DFT results

In3Te4 (space group R-3m), -0.75% uniaxial strain along [1-100] / rVV10 (remark: without LO-TO splitting) / top optical phonon: 140 cm⁻¹